Simulation summary

According to GGA-PBE, a thin (11-20)-oriented layer of AlBN2 (~8 Å thick ({110} of the parent cubic lattice), outermost Al replaced by Sc) has an electron affinity of 1.35 eV.

At the PBE+D3(BJ) level, HfPtSSe3 (Pm, no. 6) shows a lattice constant a of 5.755 Å, a lattice constant b of 3.685 Å, a lattice constant c of 6.051 Å, a density of 8.314 g/cm³, a mean distance to the nearest neighbour of 2.500 Å and a β of the conventional cell of 90.87 °.

According to GGA-PBE, the FeB-type titanium monosilicide (100) surface (film 13.1 angstroms in thickness) has a density of states within about 0.2 eV of the Fermi level of 0.550 states/eV per atom.

At the MACE-MPA-0 (machine-learned potential) level, SrPbHfRuO6 (Pmmm, no. 47) shows a highest zone-centre vibration of the computed cell of 760.3 cm⁻¹.

At the vdW-DF-C09 level, the Pb5SSe2Te2 (11-20) surface (R3m, no. 160) (film 4.4 angstroms in thickness) (remark: doubtful: it includes the strain energy of another functional's geometry) shows a surface energy of 0.42 J/m2.

According to LDA, the Si2CN4 (100) surface (Aea2, no. 41) (film 5.5 angstroms in thickness) has an electron affinity of 3.24 eV.

At the GGA-PBEsol level, the zinc germanate (110) surface (I-42d, no. 122) (film 7.6 angstroms in thickness) shows a mean distance to the nearest neighbour of 1.807 Å, a distance between the film's outermost nuclei of 7.380 Å and a shortest distance between two atoms of 1.721 Å.

At the optB88-vdW level, Y on the Hf site (YHf) (site 2 of 2) in ordered Hf0.75Zr0.25O2 (Pmm2, no. 25) (1/6 substitution) (remark: doubtful) shows a net spin moment of the cell of 0.300 μB and a largest spin moment on one atom of 0.031 μB.